ZrNCl [R-3m], S substituting for Cl, 1 in 8 | DFT (LDA) | net spin moment of the cell: 0.925 μB | largest spin moment on one atom: 0.335 μB